DFT results

compound, system, theory, result
"NH2/NH-terminated β-Si3N4(0001) (6.0 and 6.0 nm⁻², respectively)", "etch step (*N)2TiF2 + HF(g) + H2O(g) → (*N)TiF3 + *NH + H2O(g) (HF breaking the Ti-N back bond, with H2O as the proton's relay; once the site has reacted with 1 HF; Ti in place of the reacting Si atom; the site also has a dative bond to *NH2), 1.50 nm² cell", r²SCAN+rVV10, length of the new Ti-F bond in the product 1.91 Å; length of the new N-H bond in the product 1.02 Å
clean anatase TiO2(001), "etch step *TiF + HF(g) → *TiF-F + H (on 1 OH) (HF splitting its H-F bond; once the site has reacted with 1 HF), 1.28 nm² cell", r²SCAN+rVV10, length of the new Ti-F bond in the product 1.84 Å